Calculated properties

Compound  Space group  Functional  ⟨d⟩ from the W site to its 8 NNs [Å]
Nb6W  C2/m  r²SCAN  2.802